HSE06 run on c-BAs, N_As center, charge-neutral finished: on-site force constant of N (in any direction) = 17.9 eV/Å²
PBEsol run on zinc-blende GeSi (space group F-43m), N on Ge's site, ordered model, neutral, 1 unpaired electron, N relaxed off the site (remark: from a small supercell, whose images affect the defect strongly) finished: on-site force constant of N (softest direction) = 3.6 eV/Å², on-site force constant of N (intermediate direction) = 16.9 eV/Å², on-site force constant of N (stiffest direction) = 16.9 eV/Å²